Crystal & Symmetry & Method & Remark & Formation enthalpy [eV/atom] \\
\hline
ordered In0.8Al0.2As & Imm2 & PBEsol & - & -0.24 \\
LaZnAuAg & R3m & SevenNet-l3i5 (machine-learned potential) & - & -0.48 \\
InGa2BAs3P & Cm & optB86b-vdW & doubtful: it includes the strain energy of another functional's geometry & -0.07 \\
Ta2Nb2GeSi & P4mm & SCAN & doubtful: it includes the strain energy of another functional's geometry & -0.36 \\
Na2PbGeSe4 & Cm & r2SCAN & - & -0.82 \\
lanthanum copper mercury silicide LaCu2HgSi & I4mm & PET-OMat-S (machine-learned potential) & - & -0.35 \\
hafnium tantalum niobium germanide Hf2TaNbGe2 & P-4m2 & rev-vdW-DF2 & - & -0.57 \\
AgSb3S6 & C2/m & PBEsol & - & -0.19 \\
Cu5InSb & P4/mmm & r2SCAN & - & 0.10 \\
HfAuGa & F-43m & PBEsol & - & -0.52 \\
intermetallic SrPt2GaAl & I-4m2 & LAK & - & -1.00 \\
K2CdCl4 & C2/m & HSE06 & - & -1.73 \\
lithium osmium fluoride LiOsF6 & R-3 & r2SCAN & - & -2.37 \\
intermetallic AgZnSn & F-43m & PET-OMAD-S (machine-learned potential) & - & 0.03 \\
intermetallic CoCuSn4 & P4/mmm & PET-OMat-S (machine-learned potential) & - & -0.02 \\
intermetallic Sc3Zr & P4/mmm & SCAN+rVV10 & - & 0.03 \\
intermetallic MnAuNi & I4mm & SCAN & not the ground state; doubtful: it includes the strain energy of another functional's geometry & -0.22 \\
lanthanum indium nitride LaInN & P4/nmm & PBEsol & - & -0.68 \\
Cs6Au2IBr3 & C2 & HSE06 & - & -1.36 \\
copper zinc hafnium sulfide Cu2ZnHfS4 & I-42m & SevenNet-0 (machine-learned potential) & - & -0.77 \\
In2Ga2BN5 & I-4m2 & r2SCAN & - & -0.21 \\
ordered Cd0.125Zn0.875Te & P3m1 & r2SCAN & - & -0.55 \\
InAl3N2As2 & Cm & SOGGA & doubtful: it includes the strain energy of another functional's geometry & -0.36 \\
titanium platinum silicide Ti2PtSi2 & Immm & PBEsol & - & -0.90 \\
C3Ge3Si2 & Pmm2 & HSE06 & doubtful: it includes the strain energy of another functional's geometry & 0.40 \\
intermetallic Ti4MoCo5 & P4/mmm & PBEsol & - & -0.29 \\
calcium silver arsenide CaAgAs & F-43m & vdW-DF-cx & - & -0.60 \\
PbHfO3 & P21/m & MS2 & doubtful: it includes the strain energy of another functional's geometry & -2.69 \\
intermetallic BaSrLaCa3 & I4/mmm & optB88-vdW & - & 0.05 \\
half-Heusler ZrCoAs & - & HSE06 & - & -0.88 \\
LiGaSSe & I2_12_12_1 & HSE06 & - & -1.09 \\
intermetallic NbRuPtPd & Pmmm & PBEsol & - & -0.44 \\